Computed values

formula  symmetry  case  method  conduction-band effective mass [m₀]
C2H18ZnN2O12S2  P-1  at 1 GPa  rVV10  0.75
rhombohedral KScC2O6  #148  same cell size and shape as KTlC2O6  DFT (PBEsol)  1.35
orthorhombic Ba2SnOS3  #71  -  rMGGAC  0.37
tetragonal SnGeSi4N8  #82  -  DFT (PBEsol)  0.43